Simulation summary

Formula & Space group & Case & Method & Remark & Result & experiment \\
\hline
GaFe$_2$Si & P4/mmm & - & r²SCAN & - & electronic density of states near the Fermi level (within about 0.2 eV) 0.771 states/eV per atom; mean magnitude of the group velocity on the Fermi surface 2.850 10⁵ m/s; degree of spin polarisation around E$_F$ -30.02 %; largest single-site spin moment (m$_{max}$) 0.114 μ_B & - \\
Al$_3$MgSr & I$\bar{4}$m2 & - & GGA-PBEsol & - & electronic density of states near the Fermi level (within about 0.2 eV) 0.270 states/eV per atom; arithmetic mean of the Voigt and Reuss shear moduli 38.23 GPa; Young's modulus (Voigt–Reuss–Hill average) 91.77 GPa; elastic stiffness constant C$_{11}$ 85.29 GPa; elastic stiffness constant C$_{12}$ 34.21 GPa; elastic stiffness constant C$_{13}$ 27.16 GPa & - \\
Si$_5$CSn$_4$ & R3m & +0.5% biaxial strain in the (11-20) plane & r²SCAN & - & electronic density of states near the Fermi level (within about 0.2 eV) 0.063 states/eV per atom; E$_{strain}$ 0.574 meV/atom; average in-plane stress (tensile positive) 0.811 GPa & - \\
CuPt$_4$CoRu$_2$ & P4/mmm & - & optB88-vdW & - & electronic density of states near the Fermi level (within about 0.2 eV) 1.199 states/eV per atom; degree of spin polarisation around E$_F$ -11.87 %; largest single-site spin moment (m$_{max}$) 1.840 μ_B & - \\
Mn2FeGa & P4/mmm & - & LDA & - & electronic density of states near the Fermi level (within about 0.2 eV) 0.842 states/eV per atom; mean magnitude of the group velocity on the Fermi surface 2.533 10⁵ m/s; degree of spin polarisation around E$_F$ 12.19 %; largest single-site spin moment (m$_{max}$) 1.759 μ_B; magneto-crystalline anisotropy energy per atom (positive values indicate an easy axis) 0.074 meV/atom; E$_{MCA}$/V (easy axis positive) 1.029 MJ/m³ & - \\
Sn$_3$RuY$_3$Ge$_2$ & P$\bar{6}$2m & +1.5% uniaxial strain along [1-100] & r²SCAN & - & electronic density of states near the Fermi level (within about 0.2 eV) 0.479 states/eV per atom; E$_{strain}$ -1.925 meV/atom; uniaxial stress (tension positive) -0.986 GPa & - \\
GaAu$_2$Mg$_2$ & Immm & - & r²SCAN & - & electronic density of states near the Fermi level (within about 0.2 eV) 0.259 states/eV per atom & - \\
MnPd & P4/mmm & +1% biaxial strain in the (001) plane & GGA-PBEsol & not the ground state & electronic density of states near the Fermi level (within about 0.2 eV) 0.484 states/eV per atom; mean magnitude of the group velocity on the Fermi surface 5.564 10⁵ m/s; degree of spin polarisation around E$_F$ -42.78 %; largest single-site spin moment (m$_{max}$) 3.951 μ_B; E$_{strain}$ 0.661 meV/atom; average in-plane stress (tensile positive) 0.533 GPa & unstrained MnPd (CuAuI type, P4/mmm): ordered moment = 4.4 μB (for Mn, 298 K, neutron diffraction) \\